Co2Ni6Rh in No. 12 was studied in DFT (r2SCAN), where its C46 equals 7.7 GPa.
Zr5MoN6 in No. 12 was studied in DFT (r2SCAN), where its enthalpy of formation equals -1.7 eV/atom.
Na3ScBr6 in No. 163 was studied in r2SCAN+rVV10, where its hole eff. mass (ab plane) equals 7.0 m0 and its effective hole mass along the crystallographic c axis equals 3.4 m0.
Within r2SCAN+rVV10, MgCd2ZnTe4 in No. 82 is found to have a size of the Zn NMR quadrupolar coupling C_Q of 0.309 MHz, a highest Zn NQR frequency of 0.093 MHz, an electric field gradient V_zz at Te of -10.7 ×10²¹ V/m² and an EFG asymmetry parameter η at the Te site of 0.27.
Within DFT (r2SCAN), Sc4Rh2PdSn in No. 166 is found to have an ε_2 at 0.5 eV excluding the intraband (Drude) term of 91, an ε_2 at 0.75 eV excluding the intraband (Drude) term of 54, an ε_2 at 1 eV excluding the intraband (Drude) term of 27, an ε_2 at 1.25 eV excluding the intraband (Drude) term of 16, an ε_2 at 1.5 eV excluding the intraband (Drude) term of 11 and an ε_2 at 2 eV excluding the intraband (Drude) term of 6.6.
Within DFT (r2SCAN), Ba3Zn2Ga3 in No. 12 is found to have a C44 of 14.4 GPa, a C55 of 8.8 GPa, a C66 of 29.6 GPa, a C15 of -2.4 GPa, a C25 of -0.7 GPa and a C35 of 1.0 GPa.
Ti5Rh6Pd in Immm was studied in DFT (r2SCAN), where its enthalpy of formation equals -0.8 eV/atom.
Within r2SCAN+U, Cd2PtPuO6 in No. 12 is found to have an electric field gradient V_zz at Cd of -9.87 ×10²¹ V/m² and an EFG asymmetry parameter η at the Cd site of 0.79.
Within DFT (r2SCAN), CaAgAuIn in No. 216 is found to have a mean atoms-in-molecules (AIM) charge on Ca of 1.38 e, a mean atoms-in-molecules (AIM) charge on Ag of -0.48 e, a mean atoms-in-molecules (AIM) charge on Au of -1.12 e and a mean atoms-in-molecules (AIM) charge on In of 0.22 e.
CsBa2Co2F11 in I-4m2 was studied in r2SCAN+U, where its total magnetic moment per atom equals 0.0 Bohr magnetons per atom.
Within DFT (r2SCAN), Ca2Pt3Ga5 in No. 72 is found to have a Fermi-level density of states g(E_F) in the presence of SOC of 0.31 per eV per atom.
Within DFT (r2SCAN), UIrSi in No. 62 is found to have an electric field gradient V_zz at Si of 2.37 ×10²¹ V/m² and an EFG asymmetry parameter η at the Si site of 0.09.
Within DFT (r2SCAN), InGa5 in No. 65 is found to have an indium 5s occupation number per atom of 1.1, a centre of gravity of the occupied In 5s states with respect to the Fermi energy of -4.70 eV, an indium 5p occupation number per atom of 1.7, a centre of gravity of the occupied In 5p states with respect to the Fermi energy of -4.40 eV, a gallium 4s occupation number per atom of 1.3 and a centre of gravity of the occupied Ga 4s states with respect to the Fermi energy of -5.10 eV.
VPtB in Cmcm was studied in DFT (r2SCAN), where its CIE 1976 lightness equals 82, its a* coordinate in CIELAB color space equals -1, its CIELAB yellow-blue coordinate b* equals 3 and its colour coordinate C* (CIELAB) equals 3.
Within r2SCAN+rVV10, Ag2MnGeTe4 in No. 121 is found to have a maximum integrated spin magnetization within an atomic sphere of 4.36 μ_B.
MgRh2Pt in No. 74 was studied in DFT (r2SCAN), where its D(E_F) equals 0.74 per eV per atom.